Calculations on a surface Zn atom (bonded to 4 O; 1.3 Å below the adsorbate-free surface's top heavy atom; one of 2 alike) beside the adsorbed product of the step O-ZnEt* + N2O → O-Zn(OEt)* + N2 (earlier: ZnEt2 binds at O-H and loses Et as C2H6) on hydroxylated w-ZnO(0001) with a bridging OH coverage of 5.6 nm⁻² (θ = 0.92 nm⁻²) with r2SCAN+rVV10 (remark: the slab has an unscreened polarization field; the product may have lower forms) yield a min. Zn-O bond distance of 1.97 Å and a largest bond length d(Zn–O) of 2.04 Å.